DFT results

C5 Nb2 V3 (I4/mmm) | PBE | density of states within about 0.2 eV of the Fermi level: 0.546 states/eV per atom
β-molybdenum digermanide, +0.5% biaxial strain in the (001) plane | revTPSS | density of states within about 0.2 eV of the Fermi level: 0.201 states/eV per atom | mean Fermi velocity: 3.988 10⁵ m/s
Ni3 Sb2 Sn2 (C2/m), +1.5% uniaxial strain along [001] | r2SCAN | density of states within about 0.2 eV of the Fermi level: 0.398 states/eV per atom | energy relative to the unstrained cell: 1.363 meV/atom | uniaxial stress, positive in tension: 1.532 GPa
cubic lanthanum manganite | r2SCAN | density of states within about 0.2 eV of the Fermi level: 0.101 states/eV per atom | spin polarisation near the Fermi level: 99.84 % | largest spin moment on one atom: 3.727 μB [lab value: LaMnO3 (Pnma): ordered moment 3.7 μB (for Mn)]
Bi2 Sr2 Zn1 (Ibam), +2.4% uniaxial strain along [001], other dimensions held | PBE+D3 (remark: doubtful) | density of states within about 0.2 eV of the Fermi level: 0.100 states/eV per atom
Ir1 Mn3 (P63/mmc), +2.4% biaxial strain in the (10-10) plane, other dimensions held | PBE | density of states within about 0.2 eV of the Fermi level: 1.168 states/eV per atom | energy relative to the unstrained cell: 28.01 meV/atom | mean in-plane stress, positive in tension: 14.95 GPa
Cd1 Ga1 Mg1 (I-4m2) | PBEsol | density of states within about 0.2 eV of the Fermi level: 0.426 states/eV per atom | mean Fermi velocity: 11.21 10⁵ m/s
Hf1 O4 W1 (Cmmm), +2.4% biaxial strain in the (001) plane, other dimensions held | PBE | density of states within about 0.2 eV of the Fermi level: 0.795 states/eV per atom | energy relative to the unstrained cell: 19.54 meV/atom | mean in-plane stress, positive in tension: 10.82 GPa
Al2 Ni1 Rh1 (P4/mmm), at 6 GPa | PBE | density of states within about 0.2 eV of the Fermi level: 0.418 states/eV per atom | mean Fermi velocity: 4.772 10⁵ m/s
Sn4ZnSe5 (I4/mmm), at 1.5 GPa | PBE (remark: doubtful) | density of states within about 0.2 eV of the Fermi level: 0.093 states/eV per atom
Hf1 N4 Nb2 V1 (Pmm2) | r2SCAN | density of states within about 0.2 eV of the Fermi level: 0.435 states/eV per atom
Zr4Al2CN (P-3m1) | WC | density of states within about 0.2 eV of the Fermi level: 0.377 states/eV per atom
NaTl-type lithium aluminide, +0.75% biaxial strain in the (001) plane | PBEsol | density of states within about 0.2 eV of the Fermi level: 0.182 states/eV per atom | mean Fermi velocity: 5.450 10⁵ m/s | energy relative to the unstrained cell: 0.258 meV/atom | mean in-plane stress, positive in tension: 0.478 GPa
Ag1 Ta3 W4 (Pm), at 5 GPa | LDA | density of states within about 0.2 eV of the Fermi level: 0.671 states/eV per atom
nickel (Fd-3m) | PBEsol | density of states within about 0.2 eV of the Fermi level: 1.990 states/eV per atom | spin polarisation near the Fermi level: -60.70 % | largest spin moment on one atom: 0.531 μB [lab value: Ni (fcc, Fm-3m): ordered moment 0.6 μB (for Ni, 0 K, neutron diffraction)]
Al2 In2 K1 Na3 (P-4m2) | PBE+D3 | density of states within about 0.2 eV of the Fermi level: 0.198 states/eV per atom
rock-salt titanium mononitride (Fm-3m) | PBE | density of states within about 0.2 eV of the Fermi level: 0.403 states/eV per atom | mean Fermi velocity: 7.330 10⁵ m/s
Ag1 Cu1 Sn2 (Pnnm) | LDA | density of states within about 0.2 eV of the Fermi level: 0.350 states/eV per atom
BaSrNiSbO6 (F-43m), on the lattice of BaSrNiBiO6 | PBE (remark: doubtful) | density of states within about 0.2 eV of the Fermi level: 0.199 states/eV per atom
Nb1 S4 Sn1, sheet | r2SCAN+SOC | density of states within about 0.2 eV of the Fermi level: 0.392 states/eV per atom
TiSSe, sheet | r2SCAN | density of states within about 0.2 eV of the Fermi level: 0.158 states/eV per atom
Cu4 S2 Se1 Te1 (R3m) | PBE | density of states within about 0.2 eV of the Fermi level: 0.767 states/eV per atom
Al1 B1 N1 P1 (P3m1), on the lattice of GaBNP | rev-vdW-DF2 | density of states within about 0.2 eV of the Fermi level: 0.137 states/eV per atom
PtAl7 (Cmmm) | PBEsol (remark: doubtful: the k-mesh, or the interpolation on it, may be too coarse) | density of states within about 0.2 eV of the Fermi level: 0.357 states/eV per atom